Simulation summary

Calculations on O interstitial near the amorphous Al2O3/amorphous InGaZnO4 interface (site in a-InGaZnO4 at 2.3 Å from interface no. 1, bound to 2 O in the +2 state and to 2 Ga plus 1 Zn in the -2 state) with HISS (remark: one site in one model; the defect moves or rebonds away from this site; not converged with the cell's size; the same calculation in HSE06 missed its lab check) yield a Hubbard U of the defect level, U_eff, with q = 0 as the middle charge state of 1.23 eV.
With HSE06 (relaxed in HSE06), we obtain for O interstitial in amorphous In-Ga-Zn-O (In:Ga:Zn = 4:2:3) (at a site where it rests at charge 0 as a peroxide ion, with O bonded to Ga at 1.96 Å, Zn at 2.07 Å, and O bonded to Zn at 2.19 Å, In at 2.29 Å, In at 2.37 Å) (remark: a learned potential made the glass; not checked against measurements, and a related check on crystals missed; one site in one model) a correlation energy U of -0.95 eV.
With DFT (r2SCAN), we obtain for O interstitial near the amorphous HfO2/amorphous InGaZnO4 interface (site in a-InGaZnO4 at 1.4 Å from interface no. 1, bound to 1 O in the +2 state and to 1 Ga plus 3 Zn in the -2 state) (remark: one site in one model; includes a wider rearrangement of the stack; the defect moves or rebonds away from this site; the same calculation in HSE06 missed its lab check) a Hubbard U of the defect level, U_eff, with q = 0 as the middle charge state of 1.32 eV and a Hubbard U of the defect level, U_eff, with q = -1 as the middle charge state of -0.26 eV.
Calculations on interstitial H near the interface of SiO2 on Si0.75Ge0.25(110) strained to Si (0.6 Å into the Si0.75Ge0.25 from interface 2, bonded to 1 O at charge +1, bonded to 1 Si at charge -1) with DFT (r2SCAN) (remark: one site in one model; its depth differs with its charge; the same calculation in HSE06 missed its lab check) yield a Hubbard U of the defect level, U_eff, with q = 0 as the middle charge state of -0.40 eV.
Calculations on an interstitial O2 molecule in amorphous In-Ga-Zn oxide (In:Ga:Zn = 1:2:1) (at a site beside a void where it rests at charge 0 as a triplet O2 molecule, with O bonded to no metal, and O bonded to no metal) with DD-PBE0 (remark: a learned potential made the glass; not checked against measurements, and a related check on crystals missed; one site in one model) yield a correlation energy U of 0.40 eV.
Calculations on a C vacancy near the interface of SiO2 on 4H-SiC(11-20) (in 4H-SiC, 3.8 Å from interface 1, site coordinated by 4 Si) with TASK (remark: one site in one model; the same calculation in HSE06 missed its lab check) yield a Hubbard U of the defect level, U_eff, with q = +1 as the middle charge state of 0.16 eV, a Hubbard U of the defect level, U_eff, with q = 0 as the middle charge state of 1.15 eV and a Hubbard U of the defect level, U_eff, with q = -1 as the middle charge state of -0.18 eV.
With hybrid DFT (HSE06), we obtain for an N vacancy near the SiO2/Si3N4 interface (distance to interface 2 = 1.1 Å, in a-Si3N4, Si coordination number 3) (remark: one site in one model; the defect moves or rebonds away from this site; this method missed its lab check) a Hubbard U of the defect level, U_eff, with q = 0 as the middle charge state of 0.39 eV.
Calculations on H_i near the m-HfO2(001)/a-SiO2 interface (monoclinic HfO2 region, 4.7 Å from interface 1, coordination changing from 1 O at q = +1 to 3 Hf at q = -1) with TASK (remark: one site in one model; the H stays a proton, with its electrons on the stack's own atoms; the same calculation in HSE06 missed its lab check) yield a Hubbard U of the defect level, U_eff, with q = 0 as the middle charge state of -3.06 eV.
With HISS, we obtain for interstitial oxygen in amorphous indium gallium oxide (In:Ga = 3:1) (site forming a peroxide in charge state 0, one O bonded to Ga (2.07 Å) and two In (2.25 and 2.61 Å), the other to two In (2.05 and 2.19 Å)) (remark: a learned potential made the glass; not checked against measurements, and a related check on crystals missed; a single hole may be bound too weakly; one site in one model) a correlation energy U of 0.01 eV.
With HISS, we obtain for an O vacancy near the interface of HfO2/SiO2 on Si(001) (in amorphous HfO2, 2.7 Å from the first SiO2/HfO2 interface (interface 2), site coordinated by 3 Hf) (remark: one site in one model; a lower structure may be missing; the same calculation in HSE06 missed its lab check) a Hubbard U of the defect level, U_eff, with q = +1 as the middle charge state of 0.10 eV.
Calculations on amorphous Ga2O3 with one O atom replaced by N (averaged over sites) with hybrid DFT (HSE06) (remark: a learned potential made the glass; not checked against measurements, and a related check on crystals missed; a single hole may be bound too weakly) yield a correlation energy U of 0.06 eV.
Calculations on O interstitial in amorphous In-Ga-Zn-O (In:Ga:Zn = 3:1:2) (at a site where it rests at charge 0 as a peroxide ion, with O bonded to Zn at 2.02 Å, and O bonded to Zn at 1.93 Å, Ga at 1.98 Å, In at 2.39 Å) with DFT (r2SCAN) (remark: a learned potential made the glass; not checked against measurements, and a related check on crystals missed; a single hole may be bound too weakly; one site in one model) yield a correlation energy U of 0.24 eV.
Calculations on the N_O defect in a-In-Ga-Zn-O with a cation ratio of In:Ga:Zn = 2:1:1 (O site, d(In–O) = 2.02, 2.06, 2.12 Å in the defect-free cell) with HISS (remark: a learned potential made the glass; not checked against measurements, and a related check on crystals missed; a single hole may be bound too weakly; one site in one model) yield a correlation energy U of 0.05 eV.
Calculations on self-trapped holes (a peroxide at charge +2) in amorphous In2O3 (on atoms within a few Å of an O site at the top of the valence band, originally bonded to In at 2.03 Å, In at 2.07 Å, In at 2.07 Å) with DFT (r2SCAN) (remark: a learned potential made the glass; not checked against measurements, and a related check on crystals missed; a single hole may be bound too weakly; one site in one model; the holes would rather be in the valence band) yield a correlation energy U of -0.46 eV.
With HISS, we obtain for N-vacancy defect near the interface between Si4O5N2 and Si(001) (distance to interface 1 = 2.1 Å, in a-Si4O5N2, Si coordination number 3) (remark: one site in one model; the defect moves or rebonds away from this site; includes a wider rearrangement of the stack; not converged with the cell's size; the same calculation in HSE06 missed its lab check) a Hubbard U of the defect level, U_eff, with q = 0 as the middle charge state of 0.41 eV.
Calculations on interstitial H near the Si3N4/Al0.25Ga0.75N interfaces on both polar faces (5.0 Å into the amorphous Si3N4 from interface 1, the metal face, (0001), of Al0.25Ga0.75N against Si3N4, bonded to 1 N at charge +1, bonded to 1 Si at charge -1) with DFT (r2SCAN) (remark: one site in one model; its depth differs with its charge; the same calculation in HSE06 missed its lab check) yield a Hubbard U of the defect level, U_eff, with q = 0 as the middle charge state of -3.01 eV.
Calculations on vacant Ga site near the interface of pseudomorphic Al0.5Ga0.5N on GaN(0001) (6.0 Å deep in Al0.5Ga0.5N, from interface 2 (N-polar (000-1) GaN against Al0.5Ga0.5N), 4-fold N coordinated) with HISS (remark: one site in one model; the same calculation in HSE06 missed its lab check) yield a Hubbard U of the defect level, U_eff, with q = -1 as the middle charge state of 0.54 eV.
Calculations on interstitial O in amorphous InGaZnO4 (at a site where it rests at charge 0 as a peroxide ion, with O bonded to Ga at 1.91 Å, Ga at 2.08 Å, and O bonded to Zn at 2.00 Å, In at 2.17 Å) with DFT (r2SCAN) (remark: a learned potential made the glass; not checked against measurements, and a related check on crystals missed; a single hole may be bound too weakly; one site in one model; includes a lasting rearrangement of the glass; a lower form of another sort isn't counted) yield a correlation energy U of -0.81 eV.
Calculations on an interstitial O2 molecule in amorphous In-Zn oxide (In:Zn = 1:2) (at a site beside a void where it rests at charge 0 as a triplet O2 molecule, with O bonded to In at 2.62 Å, and O bonded to no metal) with DFT (r2SCAN) (remark: a learned potential made the glass; not checked against measurements, and a related check on crystals missed; one site in one model) yield a correlation energy U of 0.31 eV.
Calculations on a missing nitrogen atom near the interface of Al0.25Ga0.75N coherently grown on GaN(0001) (4.1 Å into the Al0.25Ga0.75N from interface 2, the N face, (000-1), of GaN against Al0.25Ga0.75N, at a site bonded to 1 Al + 3 Ga) with hybrid DFT (HSE06) (remark: one site in one model; this method missed its lab check) yield a Hubbard U of the defect level, U_eff, with q = +2 as the middle charge state of -0.10 eV, a Hubbard U of the defect level, U_eff, with q = +1 as the middle charge state of 2.72 eV and a Hubbard U of the defect level, U_eff, with q = 0 as the middle charge state of 0.17 eV.
With HSE06 (relaxed in HSE06), we obtain for an interstitial O2 molecule in a-InGaZnO of composition In:Ga:Zn = 1:3:2 (site: beside a void, form at q = 0: triplet O2, metal bonds: none on either O) (remark: a learned potential made the glass; not checked against measurements, and a related check on crystals missed; one site in one model) a correlation energy U of 0.32 eV.
Calculations on interstitial H near the interface of pseudomorphic Ge on Si(001) (2.7 Å into the Si from interface 1, bonded to 1 Ge + 1 Si at charge +1, bonded to 1 Si at charge -1) with HISS (remark: one site in one model; its depth differs with its charge; the same calculation in HSE06 missed its lab check) yield a Hubbard U of the defect level, U_eff, with q = 0 as the middle charge state of -0.52 eV.
With DFT (r2SCAN), we obtain for N_O in amorphous In-Zn oxide (In:Zn = 1:3) (on a fourfold-coordinated O site with Zn (1.95, 2.00, 2.03 Å) and In (2.05 Å) neighbors in the pristine host) (remark: a learned potential made the glass; not checked against measurements, and a related check on crystals missed; a single hole may be bound too weakly; one site in one model) a correlation energy U of 0.17 eV.
Calculations on interstitial H near the interface of amorphous SiO2 on amorphous InGaZnO4 (4.1 Å into the amorphous SiO2 from interface 2, bonded to 1 O at charge +1, bonded to 1 Si at charge -1) with HISS (remark: one site in one model; not converged with the cell's size; the same calculation in HSE06 missed its lab check) yield a Hubbard U of the defect level, U_eff, with q = 0 as the middle charge state of -2.29 eV.
With DFT (r2SCAN), we obtain for N on O's site in amorphous In-Zn oxide (In:Zn = 2:1) (at an O site originally bonded to In at 2.11 Å, In at 2.14 Å, In at 2.16 Å, Zn at 2.39 Å) (remark: a learned potential made the glass; not checked against measurements, and a related check on crystals missed; a single hole may be bound too weakly; one site in one model; in a larger cell the conduction band may take its electrons) a correlation energy U of 0.46 eV.
Calculations on V_O near the a-HfO2/a-InGaZn4O7 interface (4.0 Å deep in the a-InGaZn4O7 layer measured from interface 2, bonded to 1 Ga and 2 Zn) with hybrid DFT (HSE06) (remark: one site in one model; includes a wider rearrangement of the stack; not converged with the cell's size; a lower structure may be missing; this method missed its lab check) yield a Hubbard U of the defect level, U_eff, with q = +1 as the middle charge state of -1.01 eV.
With TASK, we obtain for Si dangling bond back-bonded to two Si and one O near the SiO2/Si(001) interface (located in Si, interface 1 at a distance of 1.3 Å) (remark: one site in one model; the same calculation in HSE06 failed its lab check) a Hubbard U of the defect level, U_eff, with q = 0 as the middle charge state of 1.12 eV.
With HISS, we obtain for a Si dangling bond (backed by three Si) near the interface of Al2O3 on Si(001) (0.6 Å into the Si from interface 2, the lower (001) face of Si against Al2O3) (remark: one site in one model; the same calculation in HSE06 failed its lab check) a Hubbard U of the defect level, U_eff, with q = 0 as the middle charge state of 0.98 eV.
Calculations on interstitial H near the interface of Al2O3 on As-terminated In0.5Ga0.5As(001) (0.3 Å into the amorphous Al2O3 from interface 2, the lower As-terminated (001) face of In0.5Ga0.5As against Al2O3, bonded to 1 O at charge +1, bonded to 2 Al at charge -1) with DFT (r2SCAN) (remark: one site in one model; includes a wider rearrangement of the stack; the H stays a proton, with its electrons on the stack's own atoms; its depth differs with its charge; the same calculation in HSE06 missed its lab check) yield a Hubbard U of the defect level, U_eff, with q = 0 as the middle charge state of -0.59 eV.
Calculations on a peroxide O-O dimer (self-trapped holes, defect charge +2) in amorphous In-Zn-O (5:1 In:Zn) (on atoms within a few Å of an O site at the top of the valence band, originally bonded to Zn at 1.94 Å, In at 2.08 Å, In at 2.11 Å, Zn at 2.18 Å) with HSE06 (relaxed in HSE06) (remark: a learned potential made the glass; not checked against measurements, and a related check on crystals missed; one site in one model) yield a correlation energy U of -1.54 eV.
Calculations on O interstitial in amorphous In-Ga-Zn-O (In:Ga:Zn = 2:1:2) (at a site where it rests at charge 0 as a peroxide ion, with O bonded to Ga at 1.93 Å, In at 2.32 Å, In at 2.50 Å, and O bonded to Ga at 1.99 Å, Zn at 2.05 Å) with HSE06 (relaxed in HSE06) (remark: a learned potential made the glass; not checked against measurements, and a related check on crystals missed; one site in one model; includes a lasting rearrangement of the glass) yield a correlation energy U of -0.86 eV.
Calculations on interstitial oxygen in amorphous gallium zinc oxide (Ga:Zn = 5:1) (at a site where it relaxes in charge state 0 to a peroxide ion, with O–Ga bonds of 2.06 and 2.07 Å on one O and 1.93 and 2.06 Å on the other) with DD-PBE0 (remark: a learned potential made the glass; not checked against measurements, and a related check on crystals missed; a single hole may be bound too weakly; one site in one model) yield a correlation energy U of -1.25 eV.